Simulation summary

r2SCAN meta-GGA gives La3ScAl8 intermetallic (P3m1) a lightness in the CIE L*a*b* color space of 83, a CIELAB a* of 0.00, a CIE 1976 b* coordinate of -1 and a CIELAB chroma C* of 1.
r2SCAN meta-GGA predicts that the strontium palladium platinum phosphide Sr4Pd5PtP6 (Immm) has an optical dielectric constant (real part, 633 nm) of 2.0 and an imaginary part of the dielectric function at 633 nm of 10.
r2SCAN+U shifted to the HSE06 gap predicts that LiSrCrF6 (P312) has a static refractive index n(0) of 1.46, an ε∞ of 2.13, a refractive index at a wavelength of 589 nm of 1.47, a zero-frequency electronic birefringence Δn(0) of 0.001, a birefringence value (Δn) at λ = 589 nm of 0.001 and a constringence of 81.
r2SCAN+rVV10 predicts that Ag4CuCl5 (R3m) has an electron eff. mass (ab plane) of 0.38 m₀ and an electron effective mass along the c axis of 0.23 m₀.
r2SCAN+U+rVV10 gives the potassium titanium chloride KTi2Cl6 (C2/m) a spin splitting between the valence band edges of 2.82 eV and an energy of the other spin channel's band edge above the conduction band minimum of 1.55 eV.
r2SCAN+rVV10 predicts that NbS3 (P21/m) has an optical dielectric constant (real part, 633 nm) of 2.6 and an imaginary part of the dielectric function at 633 nm of 5.2.
r2SCAN meta-GGA predicts that La4Ir3Ga16 (P4/mmm) has a per-atom electron population of the occupied La(5d) states of 2.5, a DOS-weighted average of E − EF over occupied La 5d states of -2.69 eV, a per-atom electron population of the occupied La(4f) states of 0.2, a DOS-weighted average of E − EF over occupied La 4f states of -1.55 eV, a per-atom electron population of the occupied Ir(5d) states of 8.0 and a DOS-weighted average of E − EF over occupied Ir 5d states of -2.96 eV.
r2SCAN+rVV10 shifted to the HSE06 gap predicts that Br2 Cl1 Rb1 Sn1 (I4/mcm) has a computed blueshift of the absorption onset from the bandgap of 0.03 eV, a direct-transition absorption onset at α = 10 × 10⁴ cm⁻¹ of 2.35 eV, a 589 nm absorption coefficient due to k-conserving transitions of 7.3 per μm and a limiting efficiency of a 0.5-micrometre-thick solar cell based on the direct absorption spectrum of 31.6 %.
r2SCAN+rVV10 gives Bi3 Ge1 La8 Te4 (R-3m) a magnitude of CQ(Bi) of 44.0 MHz and a frequency of the uppermost Bi NQR line of 7.18 MHz.
r2SCAN meta-GGA predicts that Ca2Ag6Ga3 intermetallic (P-62m) has a resistivity × MFP, worst axis of 19.0 ×10⁻¹⁶ Ω m².
r2SCAN meta-GGA gives paracelsian-type SrGa2Si2O8 a compression modulus of 77 GPa.
r2SCAN+rVV10 gives Cd2 Cs2 S1 Se2 (C2/m) an effective hole mass parallel to b of 0.56 m₀, a hole effective mass mh* at 16° from the (001) normal of 2.5 m₀ and a hole effective mass at 16° from the a axis of 20 m₀.
r2SCAN meta-GGA gives ZrTi6Bi6 intermetallic (P6/mmm) a per-atom electron population of the occupied Bi(6p) states of 3.6 and a DOS-weighted average of E − EF over occupied Bi 6p states of -3.69 eV.
r2SCAN meta-GGA gives Ca2MgGa7 (P-4m2) a plasma frequency ωp of 4.22 eV, an RMS Fermi velocity of 8.30 ×10⁵ m/s, a ρ0λ product of 25.0 ×10⁻¹⁶ Ω m², a minimum unscreened plasma frequency of 2.19 eV, an ωp,max of 4.93 eV and a best-axis ρλ of 18.9 ×10⁻¹⁶ Ω m².
r2SCAN+U shifted to the HSE06 gap gives CaBiFeO5 (P21/c) a computed blueshift of the absorption onset from the bandgap of 0.46 eV, a direct-transition absorption onset at α = 10 × 10⁴ cm⁻¹ of 3.51 eV, a 589 nm absorption coefficient due to k-conserving transitions of 0.00 per μm and a limiting efficiency of a 0.5-micrometre-thick solar cell based on the direct absorption spectrum of 9.1 %.
r2SCAN meta-GGA gives Ca5ScAg6 intermetallic (Cmmm) a plasma frequency ωp of 4.76 eV, an RMS Fermi velocity of 5.30 ×10⁵ m/s, a ρ0λ product of 12.4 ×10⁻¹⁶ Ω m², a minimum unscreened plasma frequency of 4.30 eV, an ωp,max of 5.11 eV and a best-axis ρλ of 10.9 ×10⁻¹⁶ Ω m².